Q: What does GGA-PBEsol give for Rb substituting for Ba in BaTeSe2 (space group P4mm) (1 in 8)?
A: The substitution energy is 2.08 eV.

Q: What does r2SCAN+SOC give for a Ga-for-Zn substitution (Ga<sub>Zn</sub>) (site 2 of 3) in monoclinic ScHf<sub>2</sub>Zn<sub>9</sub> (space group C2/m) (1 out of 27) (remark: doubtful: it includes the strain energy of another functional's geometry)?
A: The substitution energy is -0.09 eV.

Q: What does vdW-DF2 give for C substituting for O in Ba4In2O (space group P21/m) (1 in 4) (remark: doubtful: it includes the strain energy of another functional's geometry)?
A: The substitution energy is 7.09 eV.

Q: What does r²SCAN give for Au substituting for Cd (next to 2 S and 2 Se) in Cd3ZnS3Se (space group Amm2) (1 in 12)?
A: The substitution energy is 2.24 eV.

Task: estimate the HSE result for Bi substituting for Te in AuSbTe2 (space group Cmmm) (1 in 16) (remark: doubtful).
Answer: substitution energy 0.04 eV

Task: estimate the HSE result for a Hg-for-In substitution (Hg<sub>In</sub>) in orthorhombic YInO<sub>3</sub> (1 out of 8).
Answer: substitution energy 5.08 eV

Q: What does HSE give for a Pb-for-Ga substitution (Pb<sub>Ga</sub>) (9-fold site) in hexagonal SrPt<sub>6</sub>Ga<sub>4</sub> (space group P-6m2) (1 out of 12) (remark: doubtful: it includes the strain energy of another functional's geometry)?
A: The substitution energy is 2.44 eV.

Task: estimate the PBEsol+D3 result for an As-for-Ge substitution (As<sub>Ge</sub>) (6-fold site) in monoclinic CaGe<sub>2</sub>O<sub>5</sub> (1 out of 8) (remark: doubtful: it includes the strain energy of another functional's geometry).
Answer: substitution energy 2.71 eV